glassy SiO2 of low density, one CO molecule, at one cell's bottleneck, in a ring of 8 Si and 8 O atoms, centred 2.76 Å from the nearest atom of the undisturbed glass, closest contact C to O 2.85 Å; r2SCAN+rVV10 (remark: not checked against measurements; the glass is a bond-switching model); barrier to permeation (highest point of the easiest path through the glass, relative to the free gas) -0.14 eV; barrier to diffusion (highest point of the easiest path through the glass, relative to the lowest site) 0.19 eV; zero-point correction to the barrier to permeation 0.03 eV